DFT results

HfZr$_4$TiN$_6$ (P3m1) by DFT-HSE06 -> electronic density of states near the Fermi level (within about 0.4 eV) 0.291 states/eV per atom
VW2GeSi5 (Fmm2), (100) surface, 9.0 Å film by DFT-r2SCAN -> electronic density of states near the Fermi level (within about 0.2 eV) 0.656 states/eV per atom